Calculated properties

## clean (111) facet of Cu2O, ordered monolayer of the carboxylic acid C7H6O2 (R-COOH → RCOO* + H*, R = phenyl, H* on a surface anion), 3.23 molecules per nm², 1 per cell
rev-vdW-DF2 results
remark: not checked against measurements; a non-stoichiometric surface may be more stable; protons moved, so the layer isn't quite the equation's product; includes a rearrangement of the surface
SAM formation energy per molecule vs the unfunctionalized surface and gas-phase precursor (negative if exothermic): -1.80 eV
ΔE_rxn per unit area (vs uncoated surface + gas, negative if exothermic): -5.8 eV/nm²

## phosphosilicate glass with one P to eight Si (modelled as Si32P4O74), reaction Si-O + HF → Si-F + H-O of one molecule with one Si-O bond, at one 1.63 Å bond picked for a low product, with the attacked Si bonded to 4 O, and the leaving O to 2 Si at an angle of 156° to the bond, in the product
r2SCAN+rVV10 results
remark: the glass is a bond-switching model
Bader atomic charge Q of the attacked silicon centre: 3.27 e
QTAIM charge of the leaving O atom: -1.47 e
QTAIM charge of the molecule's F atom: -0.86 e
net atomic charge of the transferred H from Bader analysis: 0.66 e

## conversion of the ring species cyclo[CCCH2CHCHCCH2CH]* to cyclo[CCCH2CHCHCCHCH]* with release of H* onto Rh(111)
rev-vdW-DF2 results
remark: not checked against measurements
ΔE of reaction with adsorbates at infinite separation: -0.29 eV

## wurtzite gallium mononitride, F substituting for N
r²SCAN results
Bader charge on F for defect charge state q = +2: -0.82 e
Bader charge on F for defect charge state q = 0: -0.85 e

## clean monoclinic HfO2(001), ordered monolayer of the carboxylic acid C11H5F17O2 (R-COOH → RCOO* + H*, R = 1H,1H,2H,2H-perfluorodecyl, H* on a surface anion), 1.9 molecules per nm², 1 per cell
rev-vdW-DF2 results
remark: not checked against measurements; includes a rearrangement of the surface
SAM formation energy per molecule vs the unfunctionalized surface and gas-phase precursor (negative if exothermic): -3.48 eV
ΔE_rxn per unit area (vs uncoated surface + gas, negative if exothermic): -6.6 eV/nm²

## tantalum trialuminide (TaAl3) (I4/mmm), D022 structure, in tension along [110], other stresses relaxed
r²SCAN results
lateral strain in the [001] direction at 15% elongation: -3.0 %
lateral strain in the [001] direction at 17.5% elongation: -3.7 %
lateral strain in the [001] direction at 20% elongation: -4.5 %
lateral strain in the [001] direction at 22.5% elongation: -5.6 %

## hydrogen-free silicon oxycarbide glass with 9 atomic percent carbon (simulated as Si42C10O64), reaction Si-O + NH3 → Si-NH2 + H-O of one molecule with one Si-O bond, at one 1.61 Å bond picked as typical, with the attacked Si bonded to 4 O, and the leaving O to 2 Si at an angle of 122° to the bond
PBE0-D3(BJ) on r2SCAN+rVV10 geometries results
remark: barely checked against measurements; the glass is a bond-switching model; probably about 0.2 eV too low, to judge by coupled cluster on molecules
saddle-point energy (isolated molecule + pristine glass taken as zero): 1.49 eV
barrier to reaction from the molecule's energetically most favourable state beside the bond: 1.94 eV

## clean ZrN(100) surface with an adsorbed Ru_4 cluster, lowest form found, unreacted with the surface
r2SCAN+rVV10 results
remark: this method missed its lab check
cluster binding energy per atom vs. separated adatoms on the surface (positive = bound): 0.49 eV
energy per atom relative to the bulk metal: 1.65 eV
Eb/n relative to isolated gas-phase atoms (positive = bound): 5.02 eV
E_frag (2 + 2 atoms, fragments adsorbed): 0.66 eV

## (10-14)-oriented NiCl2 surface, reaction Ni(OH)2* → Ni vacancy + Ni(OH)2(g) at a top Ni atom (originally bonded to 5 Cl), 1.44 nm² cell
ωB97M-V//r2SCAN+rVV10 results
remark: not checked against measurements
energy to desorb the etch product: 4.57 eV

## clean Ru(0001) surface, tetrakis(tert-butoxo)hafnium adsorbed on a full inhibitor layer of (dimethylamino)trimethylsilane (bound by SiMe3(NMe2) → SiC5H14N* + ½ H2; 1.9 per nm²), less one molecule per cell,, 1.57 nm² cell, gas at 10 Pa
transition-state theory on r2SCAN+rVV10 results
remark: not checked against measurements; the inhibitors move aside, over an unknown barrier; with estimated vibrations
lg θeq for molecular adsorption at 250 °C, with no reactions considered: -6.0

## one Ga atom filling a single Ru vacancy 4.3 Å beneath the Al-terminated (100) facet of RuAl
rev-vdW-DF2 results
remark: this method missed its lab check on pure metals
substitution energy of Ga for Ru (Ga referenced to gas-phase GaH3 minus 3/2 H2, Ru to solid Ru): -1.06 eV

## aqueous acid attack by H3O⁺ on cluster-modeled low-k organosilicate (SiF3-CH3) with hydrolytic Si-C bond rupture, 1 further explicit water, etchant at 1 mol/L, associative path
ωB97M-V/SMD//B3LYP-D4 results
remark: this method missed its lab check; a structure keeps a stray imaginary mode; with so few waters the separated reactants lie too high, so the etchant seems too reactive
product-complex free energy at 25 °C, referenced to the free reactants: -8.8 kJ/mol